Calculated properties

formula; symmetry; case; theory; remark; result
NaTl2CrCl6; P-3m1; (10-10) facet, 11.9 Å thin film; r²SCAN+rVV10; -; valence band maximum below the vacuum level 6.60 eV
Mg2La; P63/mmc; Pb substituting for Mg (site 1 of 2), 1 in 24; r²SCAN-L; -; DOS near EF (about ±0.4 eV) 1.052 states/eV per atom
Cr5Ir; P4/mmm; -; GGA-PBEsol; without LO-TO splitting; highest phonon wavenumber at q = 0 (without LO–TO splitting) 358 cm-1
Li2CaAg2As2; R-3m; (11-20) surface, 11.0 Å film; GAM; doubtful: it includes the strain energy of another functional's geometry; E_surf 0.53 J m⁻²
Zr3Pt5; P4/mmm; Zr-site Sc (Sc_Zr) (14-fold site), 1 out of 12; PET-OMat-S (machine-learned potential); -; energy of substitution -0.15 eV
WAs2; Cmc21; (010) surface, 11.7 Å film; r²SCAN; -; DOS near EF (about ±0.2 eV) 0.351 states/eV per atom
Hf2Zr3Rh3; Immm; (100) facet, 5.1 Å thin film; GGA-PBEsol; -; E_surf 2.30 J m⁻²
Co2AlSi; P4/mmm; (110) facet, 15.2 Å thin film; SCAN+rVV10; -; E_vac − EF 5.08 eV
KHoS2; R-3m; (11-20) facet, 4.0 Å thin film; r²SCAN; not the ground state; valence band maximum below the vacuum level 5.44 eV
CaLaSe2; I41/amd; neutral antisite La on the Ca sublattice (La_Ca), 32-atom cell, chemical potentials of the pure elements; PET-MAD-S 1.6 (machine-learned potential); -; E_form -0.13 eV
Cs2CdGeS2O2; C2; -; MACE-MPA-0 (machine-learned potential); -; average volume per atom 27.0 Å³ per atom
LiMgInO3; Imm2; (010) facet, 4.3 Å thin film; MGGAC; -; valence band maximum below the vacuum level 5.75 eV
Ca3SbBr3; Pm-3m; -; GGA-PBEsol; -; bulk modulus 33 GPa
Y5CN4; R-3m; (11-20) facet, 6.9 Å thin film; HISS; doubtful; EA 2.30 eV
LaCrSe3; Pnma; (010) facet, 7.9 Å thin film; GGA-PBEsol; -; maximum site-projected spin moment 2.839 μ_B
Y3AlN; Cmcm; (110) facet, 13.6 Å thin film; r²SCAN; -; E_surf 1.16 J m⁻²
K2CdGeSe3S; Cm; -; B3LYP; -; theoretical electronic band gap 3.34 eV
LaPdTl; P31m; -; r²SCAN+SOC; -; DOS near EF (about ±0.4 eV) 0.606 states/eV per atom
BaHfV2O8; P-3m1; -; GGA-PBEsol; -; "one-third of the trace of the high-frequency dielectric tensor 3.933; n_avg (long-wavelength limit, mean over directions) 1.983"
LaAg2Al2; I4/mmm; Ag-site In (In_Ag), 25% In-doped; HSEsol+SOC; -; DOS near EF (about ±0.4 eV) 0.356 states/eV per atom
Lu3TlC; Pm-3m; Si substituting for C, 1 in 8; GGA-PBEsol; -; energy of substitution 2.38 eV
KNaC2; Pnma; -; GGA-PBEsol; -; bulk modulus 28 GPa
Ca2Rh4NiB4; Fmmm; Au substituting for Rh (site 1 of 2), 1 in 12; r²SCAN; -; energy of substitution 1.80 eV
Zr6AlC4; P21/m; Al-site Cd (Cd_Al), 1 out of 4; PET-OMat-S (machine-learned potential); -; energy of substitution 0.93 eV
Zn4SSe3; P3m1; neutral antisite Zn on the S sublattice (Zn_S), 32-atom cell, chemical potentials of the pure elements; DFT-LDA; doubtful: it includes the strain energy of another functional's geometry; E_form 4.40 eV
BiInTe3; P-1; neutral antisite Bi on the Te sublattice (Bi_Te) (next to 3 Bi), 30-atom supercell; r²SCAN+D3(BJ); -; "average outward displacement of the defect's nearest neighbors -0.067 Å; largest host-atom relaxation distance 0.449 Å"
ScRh6Ga5; Cmmm; (010) facet, 6.4 Å thin film; r²SCAN; -; E_vac − EF 4.81 eV
Cd4HgS4Se; R3m; -; PET-OMAD-S (machine-learned potential); -; min. optical phonon freq. at Γ (imag. as negative) 20.90 cm-1
Y2PdAg; P4/mmm; neutral Y self-interstitial (Y_i), 32-atom cell, chemical potentials of the pure elements; GGA-PBEsol; -; E_form 3.48 eV
beta-TaNO; P21/c; (110) surface, 3.5 Å film; PET-OMat-S (machine-learned potential); -; E_surf 1.23 J m⁻²
Mg11AuZn2Ga2; P1; far pair; GGA-PBEsol; -; "a 8.400 Å; unit cell dimension b 9.561 Å; unit cell dimension c 9.591 Å; minimum Au–Au separation 4.864 Å"
TeSe2; C2; Te-site Sb (Sb_Te), 1 out of 8; DFT-LDA; doubtful: it includes the strain energy of another functional's geometry; energy of substitution -0.42 eV